{"compound": "a 6-atom Nb cluster on monolayer WS2", "system": "lowest form found, unreacted with the surface", "method": "r2SCAN+rVV10", "remark": "this method missed its lab check; the intact adatom is only metastable", "per-atom dissociation energy of the supported cluster into isolated adatoms [eV]": 2.40, "reaction energy for cluster(N) → cluster(N−1) + isolated adatom, all adsorbed [eV]": 3.52}
{"compound": "2-atom zinc cluster adsorbed on θ-TaN(0001) whose next N sites are all filled by NH", "system": "putative global minimum, unreacted with the surface", "method": "PBEsol", "remark": "the same calculation in r2SCAN+rVV10 missed its lab check; an idealized termination", "per-atom dissociation energy of the supported cluster into isolated adatoms [eV]": 0.08, "reaction energy for cluster(N) → cluster(N−1) + isolated adatom, all adsorbed [eV]": 0.16, "energy per atom relative to the bulk metal [eV]": 1.38, "E_bind per atom, free-atom reference (positive = stable) [eV]": 0.21}
{"compound": "cluster of 6 Fe atoms on α-cristobalite SiO2(101) with 4.9 surface F per nm²", "system": "putative global minimum, unreacted with the surface", "method": "rev-vdW-DF2", "remark": "the same calculation in r2SCAN+rVV10 missed its lab check", "per-atom dissociation energy of the supported cluster into isolated adatoms [eV]": 2.57, "energy per atom relative to the bulk metal [eV]": 2.30, "E_bind per atom, free-atom reference (positive = stable) [eV]": 2.73}
{"compound": "cluster of 4 zinc atoms on hydroxylated monoclinic HfO2(-111) with terminal and bridging OH densities of 2.3 and 2.3 per nm²", "system": "putative global minimum, unreacted with the surface", "method": "rev-vdW-DF2", "remark": "the same calculation in r2SCAN+rVV10 missed its lab check", "per-atom dissociation energy of the supported cluster into isolated adatoms [eV]": 0.07, "reaction energy for cluster(N) → cluster(N−1) + isolated adatom, all adsorbed [eV]": 0.28, "energy per atom relative to the bulk metal [eV]": 0.75, "E_bind per atom, free-atom reference (positive = stable) [eV]": 0.36, "E_frag (2 + 2 atoms, fragments adsorbed) [eV]": 0.28}